Q: What does DD-PBE0 on HSE06 geometries give for an Al monovacancy (VAl) in corundum (aluminum oxide) (charge 0, spin 3/2, about C3 symmetry, nucleus: Al with 6 O at 1.85 to 1.97 Å, 4.0 Å from the atom with the most spin, mean of 3 alike) (remark: the ground state is unsure)?
A: The ²⁷Al nuclear quadrupole coupling constant (NQCC) is 2.69 MHz and the Voronoi spin population of the atom is 0.005 electrons.

Q: What does HSE06 give for P replacing N (PN) in wurtzite aluminum nitride (P6$_{3}$mc) (charge +1, spin 1/2, about C3v symmetry, nucleus: Al with 3 N at 1.85 to 1.88 Å and 1 P at 2.22 Å, 2.22 Å from the atom with the most spin, mean of 3 alike)?
A: The ²⁷Al nuclear quadrupole coupling constant (NQCC) is 6.34 MHz, the EFG asymmetry (V$_{xx}$ − V$_{yy}$)/V$_{zz}$ is 0.64, the Voronoi spin population of the atom is 0.009 electrons, the site-projected net spin of s character (PAW sphere) is -0.001 electrons and the d-orbital spin population in the atom's PAW sphere is 0.003 electrons.